First-principles data

Crystal; Space group; Theory; Result
B2 Ir5 Si1 Zn2; P4/mbm; r²SCAN; resistivity times mean free path along worst axis 37.4 ×10⁻¹⁶ Ω m²
B1 Ca1 Ir1 O5; P-1; r²SCAN; resistivity times mean free path along worst axis 277 ×10⁻¹⁶ Ω m²
Ga2 La5 Sn5; C2/m; r²SCAN; resistivity times mean free path along worst axis 45.8 ×10⁻¹⁶ Ω m²
Sc4HfN4; I4/m; r²SCAN; resistivity times mean free path along worst axis 27.1 ×10⁻¹⁶ Ω m²
Ca1 Ga2 Pt2; P4/nmm; r²SCAN; resistivity times mean free path along worst axis 26.4 ×10⁻¹⁶ Ω m²
Sc4NS; C2/m; r²SCAN; resistivity times mean free path along worst axis 205 ×10⁻¹⁶ Ω m²
La2YRh4Ge3; P-4m2; r²SCAN; resistivity times mean free path along worst axis 25.5 ×10⁻¹⁶ Ω m²
La1 Pd6 Y1; P4/mmm; r²SCAN; resistivity times mean free path along worst axis 20.4 ×10⁻¹⁶ Ω m²
Ag2 Sn2 Sr1; I4/mmm; r²SCAN; resistivity times mean free path along worst axis 19.3 ×10⁻¹⁶ Ω m²
Hf2Ga; P63/mmc; r²SCAN; resistivity times mean free path along worst axis 16.0 ×10⁻¹⁶ Ω m²
As2 Pd5 Y1; Immm; r²SCAN; resistivity times mean free path along worst axis 21.3 ×10⁻¹⁶ Ω m²
Ag2 Sc3 Zr1; P4/mmm; r²SCAN; resistivity times mean free path along worst axis 20.7 ×10⁻¹⁶ Ω m²
Mg3VIr4; P4/mmm; r²SCAN; resistivity times mean free path along worst axis 47.0 ×10⁻¹⁶ Ω m²
In1 La2 Pd4 Sn1; P-3m1; r²SCAN; resistivity times mean free path along worst axis 32.9 ×10⁻¹⁶ Ω m²
L11 CoPt; R-3m; r²SCAN; "resistivity times mean free path along worst axis 11.1 ×10⁻¹⁶ Ω m²; spin polarisation of current 26 %"
La2 Mg4 Pt1 Rh1; Amm2; r²SCAN; resistivity times mean free path along worst axis 35.2 ×10⁻¹⁶ Ω m²
Mn5 Ni1 Rh4; P4/mmm; r²SCAN; "resistivity times mean free path along worst axis 14.9 ×10⁻¹⁶ Ω m²; spin polarisation of current 39 %"
La2YSn2; P4/mbm; r²SCAN; "resistivity times mean free path along worst axis 66.6 ×10⁻¹⁶ Ω m²; spin polarisation of current 31 %"
Ge2 Rh1 Y2; C2/m; r²SCAN; resistivity times mean free path along worst axis 36.2 ×10⁻¹⁶ Ω m²
Al8 Lu1 Mn4; I4/mmm; r²SCAN; resistivity times mean free path along worst axis 36.9 ×10⁻¹⁶ Ω m²
Co9 Mn1 Ti2; R3m; r²SCAN; "resistivity times mean free path along worst axis 26.4 ×10⁻¹⁶ Ω m²; spin polarisation of current 44 %"
Sr7Ca; P-6m2; r²SCAN; resistivity times mean free path along worst axis 165 ×10⁻¹⁶ Ω m²
As1 V1 Zr1; Pnma; r²SCAN; resistivity times mean free path along worst axis 94.9 ×10⁻¹⁶ Ω m²
Cu3Ag2Al8; Cmmm; r²SCAN; resistivity times mean free path along worst axis 16.6 ×10⁻¹⁶ Ω m²
Mn1 Pt1 Te4; C2/m; r²SCAN+rVV10; resistivity times mean free path along worst axis 39.2 ×10⁻¹⁶ Ω m²
Mg2TiNbN4; P2/m; r²SCAN; resistivity times mean free path along worst axis 28.8 ×10⁻¹⁶ Ω m²
Ag2 Au1 Pt3; P-3m1; r²SCAN; resistivity times mean free path along worst axis 17.1 ×10⁻¹⁶ Ω m²
As4 Mg1 Zr3; Cmmm; r²SCAN; resistivity times mean free path along worst axis 18.8 ×10⁻¹⁶ Ω m²
LaNi2; I41/amd; r²SCAN; "resistivity times mean free path along worst axis 27.2 ×10⁻¹⁶ Ω m²; spin polarisation of current 15 %"
Cu1 Sb2 Ti8; C2/m; r²SCAN; resistivity times mean free path along worst axis 45.5 ×10⁻¹⁶ Ω m²
LaYNb; P4/nmm; r²SCAN; "resistivity times mean free path along worst axis 26.9 ×10⁻¹⁶ Ω m²; spin polarisation of current -3 %"
Sc7Si2Te2; Imm2; r²SCAN; resistivity times mean free path along worst axis 77.3 ×10⁻¹⁶ Ω m²